Calculations on Ba$_4$Ga$_2$O$_7$ (No. 14) with DFT (r2SCAN) yield a Ba 5p electron count per atom (filled states) of 5.9, a barycentre of the filled part of the Ba 5p band referenced to the valence band edge E$_v$ of -10.62 eV, a Ga 4s electron count per atom (filled states) of 0.5, a barycentre of the filled part of the Ga 4s band referenced to the valence band edge E$_v$ of -4.62 eV, a Ga 4p electron count per atom (filled states) of 0.8 and a barycentre of the filled part of the Ga 4p band referenced to the valence band edge E$_v$ of -2.40 eV.

With r2SCAN+rVV10, we obtain for C$_{24}$H$_{24}$MnN$_6$O$_8$S$_2$ (No. 2) a C 2p electron count per atom (filled states) of 2.8, a barycentre of the filled part of the C 2p band referenced to the valence band edge E$_v$ of -5.58 eV, an O 2p electron count per atom (filled states) of 4.9, a barycentre of the filled part of the O 2p band referenced to the valence band edge E$_v$ of -5.11 eV, a S 3p electron count per atom (filled states) of 1.3 and a barycentre of the filled part of the S 3p band referenced to the valence band edge E$_v$ of -8.08 eV.